First-principles data

crystal & space group & case & method & remark & resistivity of a 5 nm wide square wire at 295 K [μΩ-cm] & resistivity of a 10 nm wide square wire at 295 K [μΩ-cm] & resistivity of a 20 nm wide square wire at 295 K [μΩ-cm] \\
\hline
tetragonal WB & - & (111) single crystal, transport along [1$\bar{1}$0], fully diffuse surface scattering (p = 0) & r²SCAN + a Boltzmann size-effect model & not checked against measurements; its bulk resistivity comes from a calculation that missed its lab check & 27.1 & 20.1 & 16.5 \\
HfAu$_{3}$ & Pmmn, no. 59 & upper face (111), I along [10$\bar{1}$], single grain, diffuse surfaces (p = 0), lattice parameters with a less than b & r²SCAN + a Boltzmann size-effect model & not checked against measurements; its bulk resistivity comes from a calculation that missed its lab check & 74.8 & 50.4 & 38.6 \\